Calculated properties

sublimation 1/2 Al2(C12H27O4Si)2(Me)4(s) → AlC14H33O4Si(g) (C12H27O4Si has SMILES CC(C)(C)O[Si]([O-])(OC(C)(C)C)OC(C)(C)C), molecular crystal, space group Pnn2, 2 formula units per primitive cell; rev-vdW-DF2 (remark: this method missed its lab check on differences between like compounds; this functional's sublimation energies depend on the pseudopotentials); ΔE_sub (static, no vibrations) 162.0 kJ/mol; sublimation enthalpy at 298 K, estimated as the static lattice energy magnitude minus 2RT 157.0 kJ/mol
sublimation 1/2 Zn2(C10H12NO)2(Et)2(s) → ZnC12H17NO(g) (C10H12NO has SMILES CC(C)N=c1cccccc1[O-]), crystalline molecular solid, P-1 symmetry, primitive-cell Z = 1; r2SCAN+rVV10//rev-vdW-DF2 (remark: the same calculation in rev-vdW-DF2 missed its lab check on differences between like compounds); ΔE_sub (static, no vibrations) 133.1 kJ/mol; sublimation enthalpy at 298 K, estimated as the static lattice energy magnitude minus 2RT 128.1 kJ/mol
solid Ti(C9H18N2O)2 (C9H18N2O has SMILES CC1(C)C[N-]CCOCC[N-]C1), molecular crystal, space group P21/c, Z = 4 in the primitive cell, hypothetical structure based on the Zr analogue; PBE0-D4//rev-vdW-DF2 (remark: the same calculation in rev-vdW-DF2 missed its lab check on differences between like compounds); ΔE_sub (static, no vibrations) 110.9 kJ/mol; sublimation enthalpy at 298 K, estimated as the static lattice energy magnitude minus 2RT 106.0 kJ/mol; D4 term of the sublimation energy excluding zero-point and thermal effects 129.2 kJ/mol
solid Ni(C12H28NP2Se)2 (C12H28NP2Se has SMILES CC(C)P(N=P([Se-])(C(C)C)C(C)C)C(C)C), molecular crystal, space group P21/c, 2 formula units per primitive cell; rev-vdW-DF2 (remark: this method missed its lab check on differences between like compounds; this functional's sublimation energies depend on the pseudopotentials); ΔE_sub (static, no vibrations) 200.8 kJ/mol; ΔH_sub(298 K) 198.2 kJ/mol; negative of the intermolecular contribution to the lattice energy (−U_inter) 207.2 kJ/mol; negative of the intramolecular strain energy in the crystal -6.3 kJ/mol
sublimation 1/3 Ga3(NMe2)3H6(s) → GaC2H8N(g), 4 formula units per primitive cell of the P21/c molecular crystal; PBE0-D4//rev-vdW-DF2 (remark: the same calculation in rev-vdW-DF2 missed its lab check on differences between like compounds); ΔE_sub (static, no vibrations) 136.9 kJ/mol; ΔH_sub(298 K) 130.4 kJ/mol
solid Zn(tmeda)(C3H9SSi)2 (C3H9SSi has SMILES C[Si](C)(C)[S-]), molecular crystal, SG C2/c, 6 f.u./primitive cell, disordered structure treated as ordered; r2SCAN+rVV10//rev-vdW-DF2 (remark: the same calculation in rev-vdW-DF2 missed its lab check on differences between like compounds); ΔE_sub (static, no vibrations) 140.5 kJ/mol; sublimation enthalpy at 298 K, estimated as the static lattice energy magnitude minus 2RT 135.5 kJ/mol
sublimation Al2(NHtBu)2Cl4(s) → Al2(NHtBu)2Cl4(g), molecular crystal, space group P21/c, Z = 2 in the primitive cell, hypothetical structure based on the Ga analogue; r2SCAN-D4//rev-vdW-DF2 (remark: the same calculation in rev-vdW-DF2 missed its lab check on differences between like compounds); ΔE_sub (static, no vibrations) 105.5 kJ/mol; ΔH_sub(298 K) 101.6 kJ/mol; D4 term of the sublimation energy excluding zero-point and thermal effects 64.1 kJ/mol
solid La(diglyme)(hfac)3, molecular crystal, SG P21/c, 4 f.u./primitive cell, hypothetical packing from the Pr analog, disordered structure modeled as ordered; r2SCAN-D4//rev-vdW-DF2 (remark: the same calculation in rev-vdW-DF2 missed its lab check on differences between like compounds); ΔE_sub (static, no vibrations) 153.2 kJ/mol; sublimation enthalpy at 298 K, estimated as the static lattice energy magnitude minus 2RT 148.2 kJ/mol; D4 term of the sublimation energy excluding zero-point and thermal effects 89.6 kJ/mol
direct conversion of solid W2Br8S2 into W2Br8S2 vapor, 2 formula units per primitive cell of the P21/c molecular crystal; r2SCAN-D4//rev-vdW-DF2 (remark: the same calculation in rev-vdW-DF2 missed its lab check on differences between like compounds); ΔE_sub (static, no vibrations) 142.9 kJ/mol; ΔH_sub(298 K) 137.9 kJ/mol; D4 term of the sublimation energy excluding zero-point and thermal effects 91.7 kJ/mol
solid Ga(C5H10NOS)(Et)2 (C5H10NOS has SMILES CCN(CC)C(=O)[S-]), molecular crystal, space group P21/c, 4 formula units per primitive cell, hypothetical packing copied from the In analogue; r2SCAN-D4//rev-vdW-DF2 (remark: the same calculation in rev-vdW-DF2 missed its lab check on differences between like compounds); ΔE_sub (static, no vibrations) 100.2 kJ/mol; sublimation enthalpy at 298 K, estimated as the static lattice energy magnitude minus 2RT 95.2 kJ/mol; D4 term of the sublimation energy excluding zero-point and thermal effects 64.8 kJ/mol
solid Co(C8H7F3NO2)2 (C8H7F3NO2 has SMILES Cc1nc(C=C([O-])C(F)(F)F)oc1C), 4 formula units per primitive cell of the P21/c molecular crystal; r2SCAN+rVV10//rev-vdW-DF2 (remark: the same calculation in rev-vdW-DF2 missed its lab check on differences between like compounds); ΔE_sub (static, no vibrations) 156.2 kJ/mol; sublimation enthalpy at 298 K, estimated as the static lattice energy magnitude minus 2RT 151.2 kJ/mol
the sublimation 1/2 Ga2(dmap)2(Me)4(s) → GaC7H18NO(g), molecular crystal, space group P21/c, 4 formula units per primitive cell, hypothetical packing copied from the In analogue, an ordered model of a disordered crystal; r2SCAN+rVV10//rev-vdW-DF2 (remark: the same calculation in rev-vdW-DF2 missed its lab check on differences between like compounds); ΔE_sub (static, no vibrations) 111.9 kJ/mol; sublimation enthalpy at 298 K, estimated as the static lattice energy magnitude minus 2RT 106.9 kJ/mol
solid Cu4(C3H5O2)3(O2CCF3) (C3H5O2 has SMILES CCC(=O)[O-]), molecular crystal, SG P-1, 2 f.u./primitive cell, disordered structure treated as ordered; PBE0-D4//rev-vdW-DF2 (remark: the same calculation in rev-vdW-DF2 missed its lab check on differences between like compounds); ΔE_sub (static, no vibrations) 183.0 kJ/mol; sublimation enthalpy at 298 K, estimated as the static lattice energy magnitude minus 2RT 178.1 kJ/mol; D4 term of the sublimation energy excluding zero-point and thermal effects 183.0 kJ/mol
solid Rh(hfac)3, molecular crystal, space group P21/c, Z = 4 in the primitive cell, hypothetical structure based on the Cr analogue; PBE0-D4//rev-vdW-DF2 (remark: the same calculation in rev-vdW-DF2 missed its lab check on differences between like compounds); ΔE_sub (static, no vibrations) 106.3 kJ/mol; sublimation enthalpy at 298 K, estimated as the static lattice energy magnitude minus 2RT 101.4 kJ/mol; D4 term of the sublimation energy excluding zero-point and thermal effects 128.7 kJ/mol
sublimation 1/2 Zn2(S2CNEt2)2(Et)2(s) → ZnC7H15NS2(g), 2 formula units per primitive cell of the P21/c molecular crystal; r2SCAN+rVV10//rev-vdW-DF2 (remark: the same calculation in rev-vdW-DF2 missed its lab check on differences between like compounds); ΔE_sub (static, no vibrations) 131.1 kJ/mol; ΔH_sub(298 K) 127.6 kJ/mol
solid Zr(C5Me5)(C7H15N2)(Me)2 (C7H15N2 has SMILES CCN=C[N-]C(C)(C)C), molecular crystal, space group P21/c, 4 formula units per primitive cell, an ordered model of a disordered crystal; PBE0-D4//rev-vdW-DF2 (remark: the same calculation in rev-vdW-DF2 missed its lab check on differences between like compounds); ΔE_sub (static, no vibrations) 104.2 kJ/mol; sublimation enthalpy at 298 K, estimated as the static lattice energy magnitude minus 2RT 99.3 kJ/mol; D4 term of the sublimation energy excluding zero-point and thermal effects 123.0 kJ/mol
solid Pd(C8H8F6NO2)2 (C8H8F6NO2 has SMILES COCCN=C(C=C([O-])C(F)(F)F)C(F)(F)F), molecular crystal, space group P-1, 2 formula units per primitive cell, an ordered model of a disordered crystal; r2SCAN+rVV10//rev-vdW-DF2 (remark: the same calculation in rev-vdW-DF2 missed its lab check on differences between like compounds); ΔE_sub (static, no vibrations) 165.2 kJ/mol; sublimation enthalpy at 298 K, estimated as the static lattice energy magnitude minus 2RT 160.3 kJ/mol
solid Hf(C5H5)2(CH3Se)2 (CH3Se has SMILES C[Se-]), crystalline molecular solid of P41212 symmetry, 4 formula units per primitive unit cell; r2SCAN-D4//rev-vdW-DF2 (remark: the same calculation in rev-vdW-DF2 missed its lab check on differences between like compounds); ΔE_sub (static, no vibrations) 110.8 kJ/mol; ΔH_sub(298 K) 106.3 kJ/mol; D4 term of the sublimation energy excluding zero-point and thermal effects 62.3 kJ/mol
sublimation Zn2(C5H11N2)4(s) → Zn2(C5H11N2)4(g) (C5H11N2 has SMILES C=C(C)[N-]N(C)C), crystalline molecular solid of P21 symmetry, 2 formula units per primitive unit cell; r2SCAN-D4//rev-vdW-DF2 (remark: the same calculation in rev-vdW-DF2 missed its lab check on differences between like compounds); ΔE_sub (static, no vibrations) 133.9 kJ/mol; sublimation enthalpy at 298 K, estimated as the static lattice energy magnitude minus 2RT 128.9 kJ/mol; D4 term of the sublimation energy excluding zero-point and thermal effects 92.4 kJ/mol
Ti(C5H5)Cl3(s), 2 formula units per primitive cell of the P21/m molecular crystal; rev-vdW-DF2 (remark: this method missed its lab check on differences between like compounds; this functional's sublimation energies depend on the pseudopotentials); ΔE_sub (static, no vibrations) 89.2 kJ/mol; ΔH_sub(298 K) 83.6 kJ/mol; negative of the intermolecular contribution to the lattice energy (−U_inter) 90.3 kJ/mol; negative of the intramolecular strain energy in the crystal -1.1 kJ/mol
solid Ti(C14H19)Cl3 (C14H19 has SMILES CC1=C(C)C(C)c2c1c(C)[c-](C)c2C), crystalline molecular solid of P212121 symmetry, 4 formula units per primitive unit cell; rev-vdW-DF2 (remark: this method missed its lab check on differences between like compounds; this functional's sublimation energies depend on the pseudopotentials); ΔE_sub (static, no vibrations) 125.0 kJ/mol; sublimation enthalpy at 298 K, estimated as the static lattice energy magnitude minus 2RT 120.1 kJ/mol; negative of the intermolecular contribution to the lattice energy (−U_inter) 128.7 kJ/mol; negative of the intramolecular strain energy in the crystal -3.6 kJ/mol
solid Zn(C8H14NO2)2 (C8H14NO2 has SMILES CCCN=C(C)C=C([O-])OC), molecular crystal, space group P-1, 2 formula units per primitive cell; PBE0-D4//rev-vdW-DF2 (remark: the same calculation in rev-vdW-DF2 missed its lab check on differences between like compounds); ΔE_sub (static, no vibrations) 124.6 kJ/mol; ΔH_sub(298 K) 120.9 kJ/mol; D4 term of the sublimation energy excluding zero-point and thermal effects 141.5 kJ/mol
sublimation 1/2 Al2(dmae)2(Me)4(s) → AlC6H16NO(g), molecular crystal, space group Pccn, 4 formula units per primitive cell, hypothetical packing copied from the In analogue; r2SCAN-D4//rev-vdW-DF2 (remark: the same calculation in rev-vdW-DF2 missed its lab check on differences between like compounds); ΔE_sub (static, no vibrations) 131.3 kJ/mol; ΔH_sub(298 K) 125.4 kJ/mol
sublimation Zn2(C9H18NS2)4(s) → Zn2(C9H18NS2)4(g) (C9H18NS2 has SMILES CCCCN(CCCC)C(=S)[S-]), molecular crystal, SG P21/c, 4 f.u./primitive cell, disordered structure treated as ordered; r2SCAN+rVV10//rev-vdW-DF2 (remark: the same calculation in rev-vdW-DF2 missed its lab check on differences between like compounds); ΔE_sub (static, no vibrations) 322.3 kJ/mol; sublimation enthalpy at 298 K, estimated as the static lattice energy magnitude minus 2RT 317.3 kJ/mol